First-principles data

Crystal  Space group  Method  Result
Cs<sub>3</sub>AuSn<sub>4</sub>  No. 59  r²SCAN  crystallographic density D<sub>x</sub> 5.06 g/cm³; formation energy with respect to competing phases -45 meV atom⁻¹; E<sub>coh</sub> 2.72 eV/atom
KSnCl3  Pm-3m  r²SCAN+rVV10  crystallographic density D<sub>x</sub> 2.65 g/cm³; formation energy with respect to competing phases 113 meV atom⁻¹; E<sub>coh</sub> 3.22 eV/atom
Ca<sub>2</sub>In  No. 62  r²SCAN  crystallographic density D<sub>x</sub> 3.36 g/cm³; formation energy with respect to competing phases -2 meV atom⁻¹; E<sub>coh</sub> 2.66 eV/atom; DOS at E<sub>F</sub> 0.65 per eV per atom
SnAs<sub>2</sub>S<sub>6</sub>  No. 146  r²SCAN+rVV10  crystallographic density D<sub>x</sub> 3.52 g/cm³; formation energy with respect to competing phases 130 meV atom⁻¹; E<sub>coh</sub> 3.26 eV/atom